crystal  system  method  remark  result
clean Si(111)-2×2 with adatoms  reaction Ga(CH3)3(g) → Ga(CH3)2* + CH3* (dissociative adsorption; Ga(CH3)2 goes to the Si rest atom and CH3 to the Si adatom) at an adatom and the nearest rest atom (bare Si and bare Si), slab area 1.54 nm² per cell  r2SCAN+rVV10  this method missed its lab check on barriers  forward barrier from the adsorbed state 0.18 eV; saddle-point energy relative to the reactant asymptote -0.89 eV; Ea,rev 1.69 eV
α-cristobalite SiO2(101) surface with 2.4 trimethylsiloxy groups/nm² and 2.4 OH/nm²  etch step (*O)Si(CH3)3 + HCl(g) + H2O(g) → (*O)SiCl(CH3)2 + CH4(g) + H2O(g) (HCl replacing CH3, with H2O as the proton's relay), 1.63 nm^2 surface supercell  HSE06-D3(BJ)//r2SCAN+rVV10  r2SCAN+rVV10 missed its lab check on barriers; a higher saddle may lie on the way  activation energy Ea, referenced to the adsorbed state 2.44 eV; saddle-point energy relative to the separated reactants 1.23 eV; reverse barrier height referenced to the adsorbed products 2.96 eV